Computed values

inverse spinel SnMg2O4 (space group Imma) by r2SCAN+rVV10 => formation enthalpy -2.57 eV/atom